Q: What does DFT (PBEsol) give for a neutral Cd vacancy in chalcopyrite CdSnAs2 (I-42d) (32-atom cell, from the pure elements)?
A: The defect formation energy is 2.00 eV.

Task: estimate the DFT (PBE) result for neutral interstitial lithium in ScInSi2O7 (C2, No. 5) (33-atom cell, from the pure elements).
Answer: defect formation energy 0.03 eV

Task: estimate the DFT-LDA result for a neutral vacancy on the magnesium sublattice in MgGa3 (P6_3/mmc, No. 194) (24-atom cell, Mg-rich) (remark: doubtful: it includes the strain energy of another functional's geometry).
Answer: defect formation energy 0.61 eV

Task: estimate the PET-OMat-S (machine-learned potential) result for a neutral vacancy on the nitrogen sublattice (site 4 of 4) in ordered Ge1.5Si1.5N4 (C2, No. 5) (28-atom cell, from the pure elements).
Answer: defect formation energy 2.86 eV

Q: What does DFT-LDA give for neutral antisite indium on the scandium sublattice (site 2 of 2) in ordered Sc0.6In0.4N (Immm, No. 71) (30-atom cell, from the pure elements) (remark: doubtful: it includes the strain energy of another functional's geometry)?
A: The defect formation energy is 5.02 eV.

Task: estimate the PBE+D3(BJ) result for a neutral vacancy on the tin sublattice (site 2 of 2) in HfZrSn2S8 (P3m1, No. 156) (36-atom cell, from the pure elements).
Answer: defect formation energy 3.47 eV

Task: estimate the r2SCAN+rVV10 result for a neutral P-on-In antisite (site 3 of 4) in In4Ga3P6As (Cm) (28-atom cell, from the pure elements).
Answer: defect formation energy 2.59 eV

Q: What does PET-OMat-S (machine-learned potential) give for a neutral Y vacancy in YGa2 (P6/mmm) (24-atom cell, Y-rich)?
A: The defect formation energy is 3.14 eV.

Task: estimate the PBEsol+D3(BJ) result for neutral antisite zinc on the tin sublattice in ZnSnP2 (P-4m2, No. 115) (32-atom cell, from the pure elements) (remark: doubtful: it includes the strain energy of another functional's geometry).
Answer: defect formation energy 1.60 eV

Task: estimate the DFT (PBE) result for neutral antisite ruthenium on the aluminum sublattice in LaRu2Al2B (P4/mmm, No. 123) (24-atom cell, from the pure elements).
Answer: defect formation energy 2.28 eV

Q: What does DFT (PBEsol) give for a neutral H interstitial in HfZr3O8 (I-42m) (24-atom cell, from the pure elements) (remark: doubtful: it includes the strain energy of another functional's geometry)?
A: The defect formation energy is 2.27 eV.

Task: estimate the revPBE result for a neutral Cr-on-Au antisite in AuCrO2 (R-3m) (28-atom cell, from the pure elements) (remark: doubtful: it includes the strain energy of another functional's geometry).
Answer: defect formation energy -0.98 eV

Task: estimate the DFT (PBE) result for a neutral vacancy on the lutetium sublattice in hexagonal LuSi2 (36-atom cell, Si-rich).
Answer: defect formation energy 1.36 eV

Q: What does DFT (PBE) give for neutral antisite tin on the magnesium sublattice (site 1 of 2) in Mg2SnSiN4 (I-4, No. 82) (32-atom cell, from the pure elements) (remark: doubtful: it includes the strain energy of another functional's geometry)?
A: The defect formation energy is 5.13 eV.

Task: estimate the DFT-LDA result for a neutral vacancy on the bismuth sublattice in BiSeI (Pnma, No. 62) (24-atom cell, from the pure elements) (remark: doubtful: it includes the strain energy of another functional's geometry).
Answer: defect formation energy 3.07 eV

Q: What does DFT (PBEsol) give for the neutral boron self-interstitial in AlB2-type ZrB2 (24-atom cell, B-rich)?
A: The defect formation energy is 6.27 eV.

Q: What does DFT (PBEsol) give for a neutral vacancy on the molybdenum sublattice (next to 6 Se) in a sheet of ordered MoSe1.75S0.25 (36-atom cell, from the pure elements)?
A: The defect formation energy is 6.28 eV.

Task: estimate the PET-OMat-S (machine-learned potential) result for the neutral silver self-interstitial in hcp Ag (under -0.75% of biaxial strain in the (0001) plane, 36-atom cell, from the pure elements).
Answer: defect formation energy 3.24 eV

Q: What does DFT-LDA give for neutral interstitial oxygen in Ge3Si2C (P3m1, No. 156) (24-atom cell, from the pure elements) (remark: doubtful: it includes the strain energy of another functional's geometry)?
A: The defect formation energy is -4.13 eV.

Q: What does PET-MAD-S 1.6 (machine-learned potential) give for neutral interstitial hydrogen in RuCuAl4 (R-3m, No. 166) (24-atom cell, from the pure elements)?
A: The defect formation energy is 0.11 eV.

Task: estimate the r2SCAN meta-GGA result for neutral antisite gallium on the indium sublattice in ordered In0.5Ga0.5Se (P4/mmm, No. 123) (32-atom cell, from the pure elements) (remark: doubtful: it includes the strain energy of another functional's geometry).
Answer: defect formation energy 0.22 eV

Task: estimate the MACE-MPA-0 (machine-learned potential) result for a neutral Ti interstitial in 1T-TiS2 (P-3m1) (under +1.5% of biaxial strain in the (0001) plane, 27-atom cell, S-rich) (remark: doubtful: it includes the strain energy of another functional's geometry).
Answer: defect formation energy 0.57 eV

Task: estimate the rev-vdW-DF2 result for a neutral vacancy on the tellurium sublattice (next to 2 Mo and 1 W) in ordered W0.5Mo0.5Te2 (Pmma, No. 51) (24-atom cell, from the pure elements).
Answer: defect formation energy 2.89 eV

Task: estimate the MACE-MPA-0 (machine-learned potential) result for a neutral vacancy on the antimony sublattice (next to 1 Al and 3 Ga) in GaAl3AsSb3 (R3m, No. 160) (32-atom cell, from the pure elements).
Answer: defect formation energy 2.47 eV